Q: What does r2SCAN on HSE06 geometries give for Rh on Zn's site in wurtzite ZnO (space group P63mc) (charge +2, spin 1/2, about Cs symmetry, nucleus: Zn with 4 O at 1.94 to 2.00 Å, 3.4 Å from the atom with the most spin, mean of 2 alike) (remark: the isotropic part lacks core polarization)?
A: The isotropic ⁶⁷Zn hyperfine coupling a is 4.15 MHz and the axial ⁶⁷Zn hyperfine coupling b (A∥ = a + 2b) is 1.63 MHz.